First-principles data

4H-CSi [#186], Si antisite on the C site adjacent to an interstitial H atom (Si(C)–H(i)), k-type C site, M = 1 μB (q = 0), M = 0 μB (q = -1), metastable structure at q = 0 | r2SCAN meta-GGA (remark: one charge is never the lowest (negative U); such values missed their lab check) | emission FWHM at 0 K for electron capture in charge state 0: 0.36 eV | emission linewidth at 0 K for hole capture by the -1 charge state: 0.34 eV